DFT results

When lead zirconium oxide in No. 38 (uniaxially strained by -1.6% along [100]) is calculated with DFT-PBE, the maximum distance from Pb to its first-shell neighbors is 2.649 Å and the average transverse strain is 0.530 %.